Simulation summary

Calculations on an In atom (bonded to 5 O; 3.73 Å from the defect) at interstitial H (charge -1; as H on metal; nearest metals Zn at 1.6 Å, In at 2.1 Å, In at 2.3 Å, Zn at 2.6 Å and Zn at 3.1 Å) in In-Zn-O in the amorphous phase (In:Zn at. ratio 1:1) with r2SCAN meta-GGA (remark: not checked against measurements; a learned potential made the glass; usually not the lowest form at this charge; includes a lasting rearrangement of the glass; without the cell's charged background, about 0.2 eV higher per unit of positive charge; with the core hole its sign may differ) yield an In 1s binding energy shift in the initial-state approximation, relative to the In mean in the pristine film of -0.09 eV and an In 1s BE shift (initial state only, same atom, defective minus pristine) of -0.16 eV.
Calculations on the gas-phase protolysis Rh(Me-amd)(CO)2 + HCl → RhCl(CO)2 + HMe-amd (HMe-amd: N,N'-dimethylacetamidine, Me-amd: N,N'-dimethylacetamidinate) with PW6B95-D3(BJ)//ωB97X-D3(BJ) (remark: the same calculation in ωB97M-V missed its lab check on transition metals' reaction enthalpies) yield an enthalpy change from reactants to products at 298 K of 41.8 kJ mol⁻¹.
With r2SCAN meta-GGA, we obtain for Mn at the (10$\bar{1}$2)[1$\bar{2}$10] symmetric tilt grain boundary in hcp Ru (replacing Ru, 5.84 solute atoms per nm²) a minimum Mn-Ru distance of 2.49 angstrom, a closest Mn-Mn approach of 2.70 angstrom, a Bader charge on the manganese solute of 0.64 e and an increase in normal expansion over the pure, solute-free grain boundary of -0.12 angstrom.
Calculations on the gas-phase electron-impact dissociative ionization Al(NH$_{2}$)$_{3}$ + e⁻ → NH$_{2}$⁺ + Al(NH$_{2}$)$_{2}$ + 2e⁻ with r2SCAN-D4//ωB97X-D3(BJ) (remark: not checked against measurements) yield an E$_{th}$ (thermochemical, 0 K) of 15.41 eV.
Calculations on the gas-phase reaction La(vinyl)3 → La(vinyl)2 + vinyl with a collision-limit estimate on PBE0-D3(BJ) (remark: not checked against measurements) yield a log10 of an upper bound on the high-pressure rate constant in s⁻¹ at 200 °C of -16.1, a log10 of an upper bound on the high-pressure rate constant in s⁻¹ at 300 °C of -10.0 and a log10 of an upper bound on the high-pressure rate constant in s⁻¹ at 400 °C of -5.8.
Calculations on neutral aqueous hydrolysis of B(OH)$_{2}$–NHSiH$_{3}$ (a cluster mimicking SiBN) at the B–N bond (3 additional explicit water molecules, pure water, associative mechanism) with ωB97M-V/SMD//B3LYP-D4 (remark: this method missed its lab check; the change with temperature is unreliable) yield a Δ‡G at 80 °C (greatest increase from the reactants or any preceding local minimum) of 96.1 kJ mol⁻¹, a log10 of the pseudo-first-order Eyring rate constant per bond in s⁻¹ at 80 °C in pure water of -1.3, a Δ‡G at 160 °C (greatest increase from the reactants or any preceding local minimum) of 111.4 kJ mol⁻¹ and a log10 of the pseudo-first-order Eyring rate constant per bond in s⁻¹ at 160 °C in pure water of -0.5.
With PBEsol ΔSCF on r2SCAN geometries, we obtain for a W atom (bonded to 2 O at 2.00 to 2.29 Å and 7 W at 2.65 to 3.10 Å; in the electrode's outer plane that the polarization points towards) in a stack of orthorhombic Hf0.5Zr0.5O2 between W(001) electrodes with 6.0 more O per nm² (remark: atoms' shifts narrowly missed their lab check; one small model of the interface; the stack has a lower, rebuilt form) a Fermi-level-referenced W 4f7/2 binding energy (calibrated with one measured line) of 31.17 eV, a W 4f core-level shift relative to the mean binding energy inside the electrode of 0.12 eV, an initial-state W 4f CLS (vs. electrode interior average) of 0.23 eV and a total minus initial-state W 4f core-level shift, both referenced to the mean line inside the electrode of -0.11 eV.
With r2SCAN+rVV10, we obtain for (N$_{2}$)_S in free-standing monolayer 2H-MoS$_{2}$ (remark: the same atoms are lower as another defect; not checked against measurements) a neutral-defect formation energy versus N$_{2}$(g) and α-S of 3.16 eV.
With harmonic transition-state theory on r2SCAN+rVV10//rev-vdW-DF2, we obtain for the formation of AlF* and N(CH$_{3}$)$_{2}$* from Al(N(CH$_{3}$)$_{2}$)F* on the Al$_{3}$Ta(110) surface terminated by aluminum (remark: the same calculation in rev-vdW-DF2 missed its lab check on barriers) a log10 of the forward rate constant in s⁻¹ at 200 °C of 0.5, a log10 of the forward rate constant in s⁻¹ at 300 °C of 2.7, a log10 of the forward rate constant in s⁻¹ at 400 °C of 4.3 and a log10(k$_{rev}$/s⁻¹) at 300 °C, per site at unit coverages of 9.0.
With DFT (PBEsol), we obtain for the band of the C-H stretch of CH bonded to two C (5 modes per cell) at the reacting site after the step OH* + aniline → NHPh* + H2O on hydroxylated ($\bar{1}$11) surface of monoclinic HfO$_{2}$ with 2.3 terminal OH/nm² and 2.3 bridging OH/nm² (1.3 nm² surface cell) (remark: not checked against measurements; the product may have lower forms) an infrared band strength per cell for out-of-plane polarisation of 7.1 km/mol.
Calculations on Au on Al's site in InAl7N8 [Cm] (an ordered alloy, on the 4b site with 4 N neighbours at a mean 1.90 Å) with HSE06 hybrid DFT yield a shortest Au–N separation, defect charge -2 of 2.21 angstrom and an Au displacement from the ideal lattice site, charge state -2 of 0.26 angstrom.
With one-shot HSE06 on r2SCAN+rVV10 orbitals and geometries, we obtain for a vacuum-separated Hf$_{0.5}$Zr$_{0.5}$O$_{2}$ (100) slab containing 4 cation planes and constructed from the non-centrosymmetric orthorhombic structure (space group Pca2_1) ([001] polar axis, Hf and Zr on alternating atomic planes, H$_{2}$O adsorbed on both surfaces at 2 per 26 Å² each) (remark: not checked against measurements; sensitive to the arrangement of H; the k-mesh can miss a band edge) an ionization potential (IP) on the positive-polarization side of 6.93 eV, an E$_{vac}$ − E$_{VBM}$ at the negative polar surface of 7.24 eV, an E$_{vac}$ − E$_{CBM}$ at the positive polar face of 1.10 eV, an EA (negative polar face) of 1.41 eV and a theoretical electronic band gap (counting any surface states) of 5.8 eV.
With rev-vdW-DF2//r2SCAN+rVV10, we obtain for the etch step *AlI + *I → AlI2(g) (the Al is an adatom, and takes I from the terrace) on Al(111) with 3.6×10¹⁴ I/cm² on its terrace (1.10 nm² supercell) (remark: not checked against measurements; another form of the site takes a further ligand with no barrier; other bonds change too; the open-shell product is less sure) a reaction energy to the separated products of 2.20 eV.
With RPBE, we obtain for CH$_{3}$ on the bare NiAl(110) surface (adsorbed as the whole molecule, 1.08 per square nanometre) (remark: the same calculation in r2SCAN+rVV10 missed its lab check) an adsorption energy, defined as E(adsorbate/surface) − E(surface) − E(free adsorbate) of -1.18 eV.
Calculations on H interstitial near the m-HfO$_{2}$(001)/a-SiO$_{2}$ interface (0.6 Å into the monoclinic HfO2 from interface 2, bonded to 1 O at charge +2, bonded to 1 Hf + 1 Si at charge -1) with TASK (remark: one site in one model; a metastable level in HSE06; a lower state of another sort isn't counted; the H stays a proton, with its electrons on the stack's own atoms; its depth differs with its charge; the same calculation in HSE06 missed its lab check) yield a (+1/0) charge transition level above the VBM of monoclinic HfO$_{2}$ of 4.55 eV and a (0/-1) charge transition level above the VBM of monoclinic HfO$_{2}$ of 2.49 eV.
Calculations on YMg4Cu [Cmmm] (r2SCAN structure, axes c < a < b) with r2SCAN + spin-orbit coupling + Boltzmann transport with a constant relaxation time (remark: the same calculation in r2SCAN missed its lab check on Hall coefficients for a constant mean free path; a component's sign depends on the scattering that is assumed; so anisotropic that a polycrystal's value can lie far from the mean) yield an ordinary R$_{H}$ (B ∥ a, B → 0, 295 K) of -0.338 ×10⁻¹⁰ m³/C, an ordinary R$_{H}$ (B ∥ b, B → 0, 295 K) of 0.273 ×10⁻¹⁰ m³/C, a low-field ordinary Hall coefficient R$_{H}$ at 295 K for B ∥ c of -0.595 ×10⁻¹⁰ m³/C and an orientationally averaged weak-field ordinary Hall coefficient at 295 K of -0.220 ×10⁻¹⁰ m³/C.
Calculations on the gas-phase EI fragmentation SiFBrI + e⁻ → [SiFBr]⁺ + I + 2e⁻ with CCSD(T)//ωB97X-D3(BJ) (remark: not checked against measurements) yield an E$_{th}$ (thermochemical, 0 K) of 11.10 eV.
With r2SCAN-D4/SMD//B3LYP-D4, we obtain for F⁻-induced Ge–O bond scission of GeH$_{3}$-OH in water (3 additional explicit H₂O, etchant at 1 mol L⁻¹, associative reaction path) (remark: this method missed its lab check; the change with temperature is unreliable; rough, as its top isn't a saddle) a common logarithm of the transition-state theory (TST) rate per bond per second in 1 molar etchant at 80 °C of -0.3.
With RPBE, we obtain for Hf$_\text{Al}$ in CsCl-type ruthenium monoaluminide (remark: not checked against measurements) a defect relaxation volume of 8.0 Å³, a dE_f/dε for biaxial strain in the (001) plane, tension positive of -103 meV/% and a ∂E$_{form}$/∂ε for [100] uniaxial loading with free lateral relaxation, tensile strain positive of -35 meV/%.
With HSE06 ΔSCF on r2SCAN geometries, we obtain for the (Ge$_\text{Al}$–O$_\text{i}$) defect complex in alpha-aluminium oxide [No. 167] (charge -3, atom: Ge with 7 O at 1.98 to 2.54 Å, part of the defect) (remark: such values missed their lab check) a Ge 2p BE shift referenced to the germanium-on-aluminum defect with charge +1 of -4.14 eV.
Calculations on the •Si≡N3 defect near the interface of Si$_{3}$N$_{4}$ on polar-face Al$_{0.25}$Ga$_{0.75}$N (1.0 Å into the amorphous Si3N4 from interface 2, the N face, (000-1), of Al0.25Ga0.75N against Si3N4, total charge 0, reaction: among the atoms of Si• + HCl, a step that breaks N-Si and Si-H and forms N-H and Si-Cl) with r2SCAN meta-GGA (remark: one path at one site in one model; not checked against measurements) yield a ΔE$_{IS}$ vs. DB⁰ + HCl(g) of -0.02 eV and a ΔE(∞), reactants and products each at infinite separation of 0.76 eV.
With r2SCAN + transition-state theory with r2SCAN vibrations, we obtain for RhAl [Pm-3m] (0.2 at.% excess Rh) (remark: this method missed its lab check on diffusion in compounds; a lower path may exist) an E$_{a}$ of the net-transport (non-tracer) diffusivity of Rh at 300 °C of 3.13 eV, a base-10 logarithm of the net-transport diffusion coefficient of rhodium, as distinct from its tracer value, in cm²/s at 100 °C of -45.1, a base-10 logarithm of the net-transport diffusion coefficient of rhodium, as distinct from its tracer value, in cm²/s at 300 °C of -30.3, a base-10 logarithm of the net-transport diffusion coefficient of rhodium, as distinct from its tracer value, in cm²/s at 400 °C of -26.2, a D$_{0}$ of Rh for net transport (not tracer diffusion) of 0.002 cm²/s and a V$_{a}$ of D_Rh (net-transport diffusivity, not tracer) of -0.36 atomic volumes.
Calculations on gaseous Ru(tBu-dad) (name: (1,4-di-tert-butyl-1,4-diazabutadiene)ruthenium) with B2GP-PLYP-D3(BJ)//ωB97X-D3(BJ) (remark: not checked against measurements; a ground state's spin is unsure; spin-contaminated) yield an adiabatic ionization potential of 5.31 eV.
With ωB97M-V without VV10//ωB97X-D3(BJ), we obtain for gaseous MoCl3(NMe2) (name: trichloro(dimethylamido)molybdenum) a permanent dipole moment (PDM) of 5.16 D.